Computed values

[r²SCAN+D3(BJ)] Sr4Ag (I4/m), (001) surface, 8.1 Å film (remark: doubtful): near-Fermi-level density of states (DOS, window half-width ≈ 0.2 eV) = 1.003 states/eV per atom
[r2SCAN meta-GGA] Ag2CdSiS2Te2 (Fmm2): CBM effective mass = 0.15 m_e
[PBEsol+D3(BJ)] tetragonal Be2BaN2 (101) (I4/mcm), film thickness 9.3 Å: E_vac − E_VBM = 3.14 eV
[HSE06 hybrid DFT] Pt3NiCuAl7 (Amm2), neutral Al vacancy (site 4 of 5), 24-atom cell, from the pure elements (remark: doubtful: it includes the strain energy of another functional's geometry): defect formation energy = 2.65 eV
[MACE-MPA-0 (machine-learned potential)] orthorhombic Zn5Ti2Si (100) (Pbam), film thickness 10.9 Å: surface energy γ = 1.71 J m⁻²
[HSE06 hybrid DFT] monoclinic HgCd3Mg2S6 (Cm), Va_S[0] (next to 3 Cd and 1 Mg), calculated in a cell of 36 atoms: mean outward relaxation of the nearest neighbours around the defect = -0.073 Å, maximum atomic displacement in the host lattice = 1.188 Å
[WC] hexagonal Ga2Cu3Mg (10-10) (P6_3/mmc), film thickness 10.8 Å (remark: doubtful: it includes the strain energy of another functional's geometry): surface energy γ = 1.54 J m⁻²
[r2SCAN meta-GGA] monoclinic Sc6Te4S (C2/m): avg. distance from S to its 6 NNs = 2.482 Å, avg. distance from Te to its 6 NNs = 2.942 Å